| Crystal | Symmetry | System | Method | Remark | Result | measured |
|---|---|---|---|---|---|---|
| Cs2FeSe2O6 | R-3m, rhombohedral | - | r2SCAN | - | largest spin moment on one atom 3.612 μB | - |
| Nb3B4 | Immm, orthorhombic | - | MS0 | - | computed band gap 0.00 eV | band gap 0 eV (metallic, no gap) |
| Y3Co2Sn3 | C2/m, monoclinic | -0.75% biaxial strain in the (001) plane | PBEsol | - | density of states within about 0.2 eV of the Fermi level 0.661 states/eV per atom; energy relative to the unstrained cell 1.467 meV/atom; mean in-plane stress, positive in tension -1.381 GPa | - |
| NpAl3 | Pm-3m | +4.5% uniaxial strain along [110] | HSE06 | not the ground state | volume 20.1 Å³ per atom | - |